{"formula": "Ba4SbSe2Br", "sg": "I4/mmm", "case": "neutral Br-site vacancy (V_Br), 32-atom supercell", "xc": "hybrid DFT (HSE06)", "theoretical widest gap near the Fermi level [eV]": 0.876, "theoretical gap between filled and empty levels [eV]": 0.876, "net spin moment of the cell [μB]": 1, "largest spin moment on one atom [μB]": 0.014}
{"formula": "hafnium palladium silicide (HfPdSi)", "sg": "Pnma", "case": "In atom occupying a Si lattice site (In_Si), sublattice concentration 1/8", "xc": "r2SCAN+D3(BJ)-ATM+SOC", "substitution energy [eV]": 2.2}
{"formula": "Ca2Cu3ZnGe4", "sg": "P-4m2", "case": "neutral Ca interstitial, 30-atom cell, from the pure elements", "xc": "DFT (PBEsol)", "formation energy [eV]": 2.7}
{"formula": "VCs2Cl4Br2(101) surface", "sg": "I4/mmm", "case": "d_slab = 11.9 Å", "xc": "DFT (r2SCAN)", "electron affinity [eV]": 5.4}